Simulation summary

amorphous HfO2 with 6.7 OH per nm², imidazole adsorbed, 1.19 nm² cell by r2SCAN+rVV10 (remark: one patch of a glass that a learned potential made) => closest N···Hf contact, N of the molecule to Hf of the surface 2.44 Å, closest H···O contact, H of the molecule to O of the surface 2.22 Å, net molecular charge in the adsorbed state (Bader partitioning) 0.05 e